{"formula": "bare Rh(111) surface", "case": "adsorbed product of the step SiCl4 → SiCl3* + Cl*, coverage 1.01 per nm²", "xc": "r2SCAN on r2SCAN+rVV10 geometries", "remark": "the product may have lower forms", "surface work function in the presence of the adsorbate [eV]": 5.16}
{"formula": "bare Cu(100)", "case": "reacted SiH2Cl2 (split into ClH2Si (on Cu) and Cl (on Cu)), coverage 0.99 per nm²", "xc": "r2SCAN on r2SCAN+rVV10 geometries", "remark": "other products may be lower", "surface work function in the presence of the adsorbate [eV]": 4.60}
{"formula": "bare W(110) surface", "case": "intact adsorbed BF3, coverage 0.88 per nm²", "xc": "r2SCAN on r2SCAN+rVV10 geometries", "surface work function in the presence of the adsorbate [eV]": 4.96}
{"formula": "bare Ta(110) surface", "case": "intact adsorbed pyridine, coverage 0.81 per nm²", "xc": "r2SCAN on r2SCAN+rVV10 geometries", "surface work function in the presence of the adsorbate [eV]": 4.11}
{"formula": "bare Ir(111)", "case": "intact adsorbed Hf(NEtMe)4, coverage 0.63 per nm²", "xc": "r2SCAN on r2SCAN+rVV10 geometries", "surface work function in the presence of the adsorbate [eV]": 4.12}
{"formula": "TiN(111) with a full NH adlayer extending the nitrogen sublattice", "case": "intact adsorbed CO, coverage 1.08 per nm²", "xc": "r2SCAN on r2SCAN+rVV10 geometries", "remark": "an idealized termination; a bond of the surface opens", "surface work function in the presence of the adsorbate [eV]": 2.87}